Simulation summary

Pd8Pt2Bi in C2/m was studied in DFT-r2SCAN, where its electronic density of states N(EF) with SO coupling equals 1.04 per eV per atom.
Within DFT-r2SCAN, Cu3AuZn3 in P-1, No. 2 is found to have an electronic density of states N(EF) with SO coupling of 0.28 per eV per atom.
Within DFT-r2SCAN, Sr2Pd4AlSn3 in P-4m2, No. 115 is found to have an electronic density of states N(EF) with SO coupling of 0.53 per eV per atom.
Within r²SCAN+rVV10, Ce2PICl in P3m1 is found to have an electronic density of states N(EF) with SO coupling of 0.45 per eV per atom.